Ba2GeBiAs (space group P21/m) / r2SCAN+rVV10 / permittivity at 633 nm (ε1): 8.1 / permittivity at 633 nm (ε2): 8.4